{"formula": "InBiPBr", "case": "free-standing 2D crystal, +1% equibiaxial in-plane strain", "xc": "DFT (PBE)", "strain energy per atom [meV atom⁻¹]": 1.148, "mean in-plane 2D stress (positive = tensile) [N/m]": 0.535}